DFT results

With r2SCAN on r2SCAN+rVV10 geometries, we obtain for a surface Si atom (bonded to 3 Si, and to N of the adsorbate; 0.2 Å below the adsorbate-free surface's top heavy atom) beside intact adsorbed SiMe3(NHSiMe3) on clean Si(100)-p(2×2) with buckled dimers (coverage 0.85 per nm²) (remark: at best metastable, as a reacted form is lower) a Bader charge of Si (ground state) of 0.27 e and a Bader charge of Si (with the core hole, counting its charge) of -0.54 e.
With RPBE-D3//r2SCAN+rVV10, we obtain for AlMe3 adsorbed on amorphous HfO2 with 6.7 OH per nm² (coverage 0.84 per nm², intact) (remark: not checked against measurements; one small patch, and a learned potential made the glass; counts from the monomer, though the vapour can be largely dimers; a bond of the surface opens) an adsorption energy (negative if bound) of -1.35 eV.
Calculations on perovskite-type CaTiO$_{3}$ with 2 N and 1 vacancy, both on the O sublattice, per 8 formula units (lowest arrangement found, stress-free, space group P1, pseudocubic axes a ≤ b ≤ c, single domain at 0 K and fixed strain) with DFT-LDA (remark: the same calculation in r2SCAN+rVV10 missed its lab check; the cell is polar, so this may be a frozen ferroelectric's response; r2SCAN+rVV10 overestimates undoped CaTiO3's permittivity) yield a permittivity between fields of ±1 MV/cm (along c) of 106, a polarization induced by 1 MV/cm (along c, in the stiffer sense) of 8.70 μC/cm², an energy density stored at 1 MV/cm (along c, in the stiffer sense) of 3.71 J/cm³, a polarization induced by 1 MV/cm (along c, in the softer sense) of 9.86 μC/cm² and an energy density stored at 1 MV/cm (along c, in the softer sense) of 4.26 J/cm³.
Calculations on an O atom (bonded to 3 In and 1 Ga; 2.38 Å from the defect) at interstitial H (charge +1; as a hydroxyl; nearest metals Zn at 2.4 Å, In at 2.6 Å, In at 2.7 Å, In at 2.8 Å and In at 2.8 Å) in a-InGaZnO$_{4}$ obtained at a quenching rate of 3 K ps⁻¹ with r²SCAN (remark: such values missed their lab check; a learned potential made the glass) yield a quadrupole coupling C_Q of ¹⁷O of -3.59 MHz and a field-gradient asymmetry η of 0.06.
With transition-state theory with Eckart tunneling on r2SCAN-D4//ωB97X-D3(BJ), we obtain for the gas-phase ligand-exchange reaction InCl$_{3}$ + Si$_{2}$H$_{6}$ → InHCl$_{2}$ + SiH$_{3}$SiH$_{2}$Cl (remark: not checked against measurements) a log10 of the rate constant in cm³ molecule⁻¹ s⁻¹ (100 °C, high-pressure limit) of -22.7, a log10 of the rate constant in cm³ molecule⁻¹ s⁻¹ (200 °C, high-pressure limit) of -20.9, a log10 of the rate constant in cm³ molecule⁻¹ s⁻¹ (300 °C, high-pressure limit) of -19.7 and a log10 of the rate constant in cm³ molecule⁻¹ s⁻¹ (400 °C, high-pressure limit) of -18.8.
With DD-PBE0, we obtain for interstitial F in amorphous In-Ga-Zn oxide (In:Ga:Zn = 1:1:2) (at a site where it rests at charge -1 as a fluoride ion, with F bonded to Zn at 2.05 Å, In at 2.12 Å, Fermi level at the conduction band minimum, against ½F2) (remark: a learned potential made the glass; not checked against measurements; one site in one model) a formation energy (charge -1) of -3.59 eV.
Calculations on gaseous GaC6H13O3 in the saturated vapor over solid Ga2(C4H7O3)2(Me)4 (C4H7O3 has SMILES COC(=O)C(C)[O-]) (molecular crystal, space group P21/c, 2 formula units per primitive cell) with r2SCAN-D4//rev-vdW-DF2 (remark: the same calculation in rev-vdW-DF2 missed its lab check on differences between like compounds; melting and decomposition are ignored; this method overstates metal-organics' vapor pressures, on average over tenfold) yield a mole fraction (at the temperature where the vapor pressure is 1 Torr) of 0.032.
Calculations on the reaction Li* + F* + NH3(g) → Li vacancy + LiF(NH3)(g) at a top Li atom (originally bonded to 5 F) on (100) LiF (1.18 nm² cell) with HSE06-D3(BJ)//r2SCAN+rVV10 (remark: not checked against measurements) yield an overall reaction energy per atom removed of 3.32 eV.
Calculations on Al(CH3CH(CH2)CH3)2(dmap) adsorbed on Al-terminated θ-CuAl2(001) (dmap: 1-dimethylamino-2-propoxide) with rev-vdW-DF2 yield a zero-point energy change on adsorption of -0.02 eV, a net Bader charge on the adsorbate of -0.58 e, a work function change on adsorption (one adsorbate per 1.83 nm²) of -0.49 eV and a highest harmonic wavenumber of the adsorbate of 3025 cm-1.
Calculations on Mo(CO)6 adsorbed on a full inhibitor layer of N,N-dimethylaniline (bound by PhNMe2 → C8H10N* + ½ H2; 2.0 per nm²), less one molecule per cell, on bare W(110) (1.48 nm² cell) with optB88-vdW//r2SCAN+rVV10 (remark: not checked against measurements; the adsorbed molecule has taken so much charge that it has all but reacted) yield a molecular adsorption energy (negative if bound) of -4.51 eV.
With ωB97M(2)//PBE0-D3(BJ), we obtain for the gas-phase reaction Al(CH3CH(CH2)CH3)2F → Al(CH3CH(CH2)CH3)(CH3)F + CH3CHCH2 (remark: not checked against measurements) a reaction enthalpy at 298 K of 79.3 kJ/mol.
With RPBE//rev-vdW-DF2, we obtain for NH(ads) on Ti$_{5}$Si$_{3}$(0001), mixed Si–Ti termination (1.44 nm² cell) (remark: not checked against measurements; its magnetic state may differ from rev-vdW-DF2's; the program warned about an electronic state) a mean formation energy per adsorbate (0.7 per nm², against NH3(g) and H2(g)) of -1.42 eV and a mean formation energy per adsorbate (2.8 per nm², against NH3(g) and H2(g)) of -1.06 eV.
With r2SCAN-D4/SMD//B3LYP-D4, we obtain for the aqueous cleavage of the Si-O bond of Si(OSiH3)2F-OSiH3 (a cluster model of SiO2) by OH⁻ with N(CH3)4⁺ (3 further explicit waters, etchant at 1 mol/L, its parts already together, associative path) (remark: this method missed its lab check; the change with temperature is unreliable) a log10 of the Eyring rate per bond in s⁻¹ (80 °C, 1 mol/L of preassociated etchant) of 5.3.
Calculations on a surface Mo atom (bonded to 10 Mo, and to C of the adsorbate; level with the adsorbate-free surface's top heavy atom; one of 2 alike) beside intact adsorbed RuCpEt(CO)2 on adsorbate-free Mo (110) facet (coverage 0.89 per nm²) with PBEsol ΔSCF on r2SCAN+rVV10 geometries (remark: its lab check passed, but had no case like this) yield a core-level Mo 3d5/2 binding energy (from the Fermi level, calibrated to one measured line) of 227.54 eV and a core-level Mo 3d5/2 binding-energy shift (relative to the substrate's own line) of -0.35 eV.
Calculations on an O vacancy near the interface of Al2O3 on cation-terminated In0.5Ga0.5As(001) (4.5 Å into the amorphous Al2O3 from interface 2, the lower cation-terminated (001) face of In0.5Ga0.5As against Al2O3, at a site bonded to 3 Al) with HISS (remark: one site in one model; one charge is only metastable; a lower structure may be missing; the same calculation in HSE06 missed its lab check) yield a transition level above valence band of In0.5Ga0.5As (+2/+1) of 2.28 eV and a transition level above valence band of In0.5Ga0.5As (+2/0) of 2.31 eV.
Calculations on gaseous [AlMe2(OiPr)]2 (name: isopropoxodimethylaluminium dimer) with ωB97X-D3(BJ) yield a zero-point energy of 9.377 eV.